First-principles data

Formula	Symmetry	Functional	Result
C$_{12}$H$_8$Br$_2$CoN$_4$	Pnnm	r2SCAN+rVV10	EFG tensor eigenvalue V$_{zz}$ for Co 10.9 ×10²¹ V/m²; asymmetry parameter of the electric field gradient at Co 0.87; Co quadrupolar coupling magnitude 111 MHz; highest nuclear quadrupole resonance frequency of cobalt 21.8 MHz; EFG tensor eigenvalue V$_{zz}$ for Br -16.3 ×10²¹ V/m²; asymmetry parameter of the electric field gradient at Br 0.11
Y3MgPt8	R3m	r2SCAN	⟨q$_{Bader}$⟩(Y) 1.79 e; ⟨q$_{Bader}$⟩(Mg) 1.56 e; ⟨q$_{Bader}$⟩(Pt) -0.86 e
C16H18OS	P-1	r2SCAN+rVV10	ΔH$_f$ -0.08 eV/atom
Y12Ni5In	Immm	r2SCAN	electronic density of states at the Fermi level N(E$_F$) 0.95 per eV per atom
Ga$_2$S$_2$Te	Cc	r2SCAN+rVV10	electron effective mass along a direction 14° from [100] 0.30 m_0; electron effective mass along a direction 14° from the reciprocal axis c* 0.53 m_0; electron effective mass along the b axis 0.55 m_0
MnRuSi$_2$Y	I$\bar{4}$m2	r2SCAN	plasma frequency 3.75 eV; RMS Fermi velocity 5.86 ×10⁵ m/s; ρ$_{0λ}$ product 20.9 ×10⁻¹⁶ Ω m²; ħω_p,min 3.56 eV; largest principal plasma frequency 4.11 eV; resistivity–mean free path product along the best axis 18.9 ×10⁻¹⁶ Ω m²
CuAt2O6	P21	r2SCAN+U	magnitude of the Cu spin magnetic moment with spin-orbit coupling 0.71 Bohr magnetons
AlLa$_3$O	Cmcm	r2SCAN+rVV10	⟨q$_{Bader}$⟩(La) 1.00 e; ⟨q$_{Bader}$⟩(Al) -1.55 e; ⟨q$_{Bader}$⟩(O) -1.45 e